Calculated properties

Formula; Symmetry; Case; Theory; Remark; Result
InRuO4; P21/c, #14; -; DFT (r2SCAN); -; magnetization M 0.0 μ_B/atom
AuSc3O6; P-1, #2; -; r2SCAN+rVV10; -; formation energy -3.0 eV/atom
Pt5TlSi; P4/mmm, #123; (111)-oriented surface; DFT (r2SCAN); perhaps lowered by a distortion; E_surf 1.4 J/m^2
HgCo(SeCN)4; I-4; -; hybrid DFT (HSE06); -; theoretical energy gap 3.1 eV
Fe3Al2Ge; P-3m1, #164; (10-12)-oriented surface, no spin; r2SCAN+rVV10; -; workfunction 4.8 eV
PtIn6Ga2O8; Fm-3m, #225; -; DD-r2SCANH with spin-orbit coupling; -; theoretical energy gap 1.7 eV
Sc3SiS2; Immm, #71; -; DFT (r2SCAN); -; "crystal elongation from the Wulff construction 1.02; flatness of the equilibrium crystal shape 1.001; weighted surface energy γ̄ (Wulff shape) 0.75 J/m^2; E_f of a 5 nm nanoparticle -1.573 eV/atom; equilibrium crystal shape (ECS) sphericity Ψ 0.81"
PrCdAsO; P4/nmm, #129; -; HSE06+D3; 4f levels left out; "theoretical smallest direct band-gap energy Eg,dir 1.91 eV; theoretical E_gap with SO coupling 1.76 eV"
SrCaLaBiO6; Pc, #7; -; G₀W₀@r2SCAN, before the exciton; -; one-shot GW bandgap before subtracting the exciton binding energy 4.61 eV
stannite-type CuZn2InS4; -; Fe_{In}; the study of a defect (r2SCAN, along one configuration coordinate); -; "defect luminescence FWHM at 300 K 0.24 eV; defect electron-phonon coupling strength (Huang-Rhys S) 4.6"
AgAu5; C2/m; slab: large; DFT (r2SCAN); -; "energy of hydrogen adsorption with the regularized-restored SCAN (r²SCAN) functional 0.01 eV; ΔE_ads(OOH) at the r²SCAN level 4.194 eV; r2SCAN adsorption energy of H relative to that of OOH -4.18 eV"
SrEu2Zn; P4/mmm, #123; -; r2SCAN+rVV10; -; volume 36 Å^3/atom